First-principles data

Cu2In2Te3S (No. 5) was studied in HSE06+SOC, where its undoped thermopower at 600 K with ∇T along the direction of best electrical conduction equals -412 uV/K, its undoped thermopower at 900 K with ∇T along the direction of best electrical conduction equals -289 uV/K, its Seebeck coefficient α without doping (second most conductive axis, T = 600 K) equals -486 uV/K, its Seebeck coefficient α without doping (second most conductive axis, T = 900 K) equals -322 uV/K, its intrinsic Seebeck coefficient along the least conductive principal axis at 600 K equals -504 uV/K and its intrinsic Seebeck coefficient along the least conductive principal axis at 900 K equals -320 uV/K.
Within r2SCAN+rVV10, ordered Cd0.5Zn0.5Te (No. 115) is found to have a square root of the per-axis mean-square displacement (MSD) of Cd at 298 K of 0.141 Å, a square root of the per-axis mean-square displacement (MSD) of Zn at 298 K of 0.135 Å and a square root of the per-axis mean-square displacement (MSD) of Te at 298 K of 0.118 Å.
La2TeF4 (No. 166) (at 600 K) was studied in r²SCAN, where its κ_lat (a axis) equals 1.6 W m-1 K-1, its lattice thermal conductivity along the b axis equals 1.6 W m-1 K-1 and its LTC along the c-axis equals 1.3 W m-1 K-1.
Within r²SCAN, InVO2(SeO3)2 (Pm) is found to have a K_0 of 37 GPa.
SrLaCoO4 (I4mm) was studied in r²SCAN, where its powder SHG coefficient equals 22.1 pm/V, its maximum second-order NLO coefficient d for co-polarized fundamental and SH waves equals 27.7 pm/V and its Miller's rule coefficient Δ equals 0.165 pm/V.
The Bi 4f XPS peak of Bi8Se9 (No. 166) (reference: bismuth, in space group 166) was studied in r²SCAN, where its core-electron binding energy (CEBE) measured from the Fermi level equals 157.95 eV, its core-level shift equals 0.95 eV, its initial-state component of the XPS chemical shift equals 0.80 eV and its BE shift due to core-hole screening equals 0.15 eV.
Within r²SCAN, Ba2ScGaO5 (No. 74) is found to have a NN Ga–O separation of 1.82 Å, a NN Sc–O separation of 2.12 Å and a NN Ba–O separation of 2.65 Å.
Within r2SCAN+SOC, free carriers (electrons) in quartz-type GeO2 is found to have a Seebeck coefficient α for a doping density of 1e+18/cm³ at 900 K of -525 uV/K, a Seebeck coefficient α for a doping density of 1e+19/cm³ at 900 K of -328 uV/K and a Seebeck coefficient α for a doping density of 1e+20/cm³ at 900 K of -148 uV/K.
Within r²SCAN, TmAu3Al7 (No. 167) is found to have a superconducting Tc at mu* = 0.10 in the absence of 4f moments of 0.00 K and a superconducting Tc at mu* = 0.16 in the absence of 4f moments of 0.00 K.
Within r²SCAN, ScCrS3 (No. 148) is found to have a largest phonon frequency in the Brillouin zone of 392 1/cm, a highest longitudinal-optic mode frequency at the Brillouin zone centre of 375 1/cm, an average phonon frequency ⟨ω⟩ of 237 1/cm, a Debye temperature θ_D from the average phonon frequency of 455 K, a largest phonon band gap of 0 1/cm and a zero-point energy (ZPE) of 44.1 meV per atom.
Mobile holes (h⁺) in RbBe2F5 (No. 5) was studied in r2SCAN+SOC (remark: The holes are so heavy that they may hop rather than move in bands, which the calculation assumes), where its Seebeck coefficient α for a doping density of 1e+18/cm³ at 900 K equals 915 uV/K, its Seebeck coefficient α for a doping density of 1e+19/cm³ at 900 K equals 717 uV/K, its Seebeck coefficient α for a doping density of 1e+20/cm³ at 900 K equals 518 uV/K and its Seebeck coefficient α for a doping density of 1e+21/cm³ at 900 K equals 320 uV/K.
Within r²SCAN, GaTa4Se8 (F-43m) (remark: has imaginary modes) is found to have a largest imaginary phonon frequency of -89 1/cm and a largest phonon frequency in the Brillouin zone of 284 1/cm.
Zr6CoAs2 (No. 189) was studied in r²SCAN, where its percent change in lattice parameter a per 1% change in volume equals 0.32 and its percent expansion of the c axis for 1% volume expansion equals 0.36.
Free carriers (electrons) in SnIrS (No. 14) was studied in r2SCAN+SOC (remark: The undoped crystal's own electrons and holes change the coefficient by 10 μV/K or more up to 10¹⁹ per cm³ at 600 K and up to 10²⁰ at 900 K, and the second set's often at heavier doping and lower temperature too. Those values, of which some even have their sign reversed, hang on the gap, and on giving electrons and holes the same relaxation time. r2SCAN usually makes a gap too narrow. HSE06 gives these bands a gap of 0.70 eV), where its Seebeck coefficient α for a doping density of 1e+18/cm³ at 600 K equals -1 uV/K, its Seebeck coefficient α for a doping density of 1e+19/cm³ at 600 K equals -354 uV/K, its Seebeck coefficient α for a doping density of 1e+20/cm³ at 600 K equals -261 uV/K and its Seebeck coefficient α for a doping density of 1e+21/cm³ at 600 K equals -111 uV/K.
HfVSi2O7 (C2) was studied in r2SCAN+U, where its largest phonon frequency in the Brillouin zone equals 1246 1/cm, its highest longitudinal-optic mode frequency at the Brillouin zone centre equals 1246 1/cm, its average phonon frequency ⟨ω⟩ equals 466 1/cm, its Debye temperature θ_D from the average phonon frequency equals 895 K, its largest phonon band gap equals 136 1/cm and its zero-point energy (ZPE) equals 86.7 meV per atom.
Free carriers (electrons) in ThGa2 (No. 141) was studied in HSE06+SOC, where its max. power factor/τ (T = 300 K) equals 69 ×10¹⁰ W/(m K² s), its max. power factor/τ (T = 600 K) equals 140 ×10¹⁰ W/(m K² s) and its max. power factor/τ (T = 900 K) equals 160 ×10¹⁰ W/(m K² s).
Within r2SCAN+rVV10, ordered Hg0.5Zn0.5Se (No. 8) (at 300 K) is found to have a κ_lat (a axis) of 0.72 W m-1 K-1, a lattice thermal conductivity along the b axis of 1.2 W m-1 K-1 and a LTC along the c-axis of 0.69 W m-1 K-1.
Within r2SCAN+SOC, free carriers (electrons) in zircon-type TmPO4 is found to have a Seebeck coefficient α for a doping density of 1e+18/cm³ at 900 K of -794 uV/K, a Seebeck coefficient α for a doping density of 1e+19/cm³ at 900 K of -596 uV/K, a Seebeck coefficient α for a doping density of 1e+20/cm³ at 900 K of -400 uV/K and a Seebeck coefficient α for a doping density of 1e+21/cm³ at 900 K of -213 uV/K.
CaLaBiTe (No. 160) was studied in r2SCAN+SOC (remark: The undoped crystal's own electrons and holes change the coefficient by 10 μV/K or more up to 10¹⁹ per cm³ at 300 K, up to 10¹⁹ at 600 K and up to 10²⁰ at 900 K, and the second set's often at heavier doping and lower temperature too. Those values, of which some even have their sign reversed, hang on the gap, and on giving electrons and holes the same relaxation time. r2SCAN usually makes a gap too narrow. HSE06 gives these bands a gap of 0.14 eV), where its intrinsic Seebeck coefficient at room temperature with DOS scattering equals 56 uV/K, its intrinsic Seebeck coefficient at 600 K with DOS scattering equals -5 uV/K and its intrinsic Seebeck coefficient at 900 K with DOS scattering equals -32 uV/K.
Mobile holes (h⁺) in Cr2ZrO8 (No. 164) was studied in HSE06+SOC, where its max. power factor/τ (T = 300 K) equals 27 ×10¹⁰ W/(m K² s), its max. power factor/τ (T = 600 K) equals 35 ×10¹⁰ W/(m K² s) and its max. power factor/τ (T = 900 K) equals 37 ×10¹⁰ W/(m K² s).
Mobile holes (h⁺) in naldrettite (Pd2Sb) was studied in HSE06+SOC, where its Seebeck coefficient α for a doping density of 1e+18/cm³ at room temperature equals -4 uV/K, its Seebeck coefficient α for a doping density of 1e+19/cm³ at room temperature equals -4 uV/K, its Seebeck coefficient α for a doping density of 1e+20/cm³ at room temperature equals -4 uV/K and its Seebeck coefficient α for a doping density of 1e+21/cm³ at room temperature equals -1 uV/K.
MgRuO4 (No. 30) (at 300 K) was studied in r²SCAN, where its median mean free path Λ of thermal energy carriers equals 28 nm, its median v_g of heat-carrying phonons equals 3.7 km/s and its median heat-carrier lifetime equals 6.2 ps.
Within PBEsol, Mn2FeB2 (P4/mbm) is found to have an ω_p for majority-spin electrons of 2.6 eV, a Fermi-level DOS of majority-spin electrons of 0.45 per eV per atom, a majority-spin electron–phonon coupling constant λ of 0.40, a majority-spin transport electron-phonon coupling constant of 0.43, a ħω_p (minority spin) of 2.7 eV and a Fermi-level DOS of minority-spin electrons of 0.27 per eV per atom.
Within r²SCAN, pyrochlore Y2Ge2O7 (No. 227) is found to have an E_hull of 0.0 meV per atom, an atomisation energy per atom of 6.12 eV per atom and a density of 5.93 g/cm3.
Within r2SCAN+SOC, mobile holes (h⁺) in Cu2SO4 (No. 70) is found to have a Seebeck coefficient α for a doping density of 1e+18/cm³ at room temperature of 746 uV/K, a Seebeck coefficient α for a doping density of 1e+19/cm³ at room temperature of 547 uV/K, a Seebeck coefficient α for a doping density of 1e+20/cm³ at room temperature of 350 uV/K and a Seebeck coefficient α for a doping density of 1e+21/cm³ at room temperature of 157 uV/K.
YVSe4 (No. 2) (at 300 K) was studied in r2SCAN+rVV10, where its median mean free path Λ of thermal energy carriers equals 34 nm, its median v_g of heat-carrying phonons equals 1.5 km/s and its median heat-carrier lifetime equals 21 ps.
Mobile holes (h⁺) in α-Zn3(PO4)2 was studied in HSE06+SOC, where its Seebeck coefficient α for a doping density of 1e+18/cm³ at room temperature equals 676 uV/K, its Seebeck coefficient α for a doping density of 1e+19/cm³ at room temperature equals 478 uV/K, its Seebeck coefficient α for a doping density of 1e+20/cm³ at room temperature equals 282 uV/K and its Seebeck coefficient α for a doping density of 1e+21/cm³ at room temperature equals 107 uV/K.
Within r2SCAN+rVV10, In2SbAs (P-4m2) is found to have a square root of the per-axis mean-square displacement (MSD) of In at 0 K of 0.043 Å, a square root of the per-axis mean-square displacement (MSD) of Sb at 0 K of 0.040 Å and a square root of the per-axis mean-square displacement (MSD) of As at 0 K of 0.044 Å.
Within r2SCAN+rVV10 and r2SCAN, Cd2Sn2AsP3 (C2) is found to have a highest electromechanical coupling k² in the thickness-shear mode of 0.2 %, a highest e_31,f under substrate clamping of 0.14 C/m² and a highest figure of merit for piezoelectric energy harvesting of 0.2 GPa.
MgCdSn2P4 (No. 82) (at 600 K) was studied in r2SCAN+rVV10, where its κ_L equals 6.2 W m-1 K-1, its lattice thermal conductivity without isotope scattering equals 6.3 W m-1 K-1, its lattice thermal conductivity at a crystallite size of 100 nm equals 2.9 W m-1 K-1, its thermal diffusivity due to phonons equals 3.8 mm²/s, its isochoric heat capacity per unit volume equals 1.61 MJ/(m³ K) and its heat-capacity-weighted mean anharmonic linewidth relative to frequency (%) equals 1.5.
Within HSE06+SOC, free carriers (electrons) in NbOCl3 (No. 113) (remark: The electrons are so heavy that they may hop rather than move in bands, which the calculation assumes) is found to have a Seebeck coefficient α for a doping density of 1e+18/cm³ at room temperature of -772 uV/K, a Seebeck coefficient α for a doping density of 1e+19/cm³ at room temperature of -574 uV/K, a Seebeck coefficient α for a doping density of 1e+20/cm³ at room temperature of -376 uV/K and a Seebeck coefficient α for a doping density of 1e+21/cm³ at room temperature of -183 uV/K.
Within r²SCAN, Mg3Pt2Au (P4/mmm) is found to have an electron-phonon interaction constant λ_el-ph of 0.22, a partial λ of the lowest three phonon branches relative to λ_tot of 52 %, a superconducting transition temperature of 0.00 K, a T_c^aniso of 0.00 K, a γ (with electron-phonon mass enhancement) of 4.1 mJ/(K² mol of formula units) and a Fermi-level density of states g(E_F) summed over spin of 0.24 per eV per atom.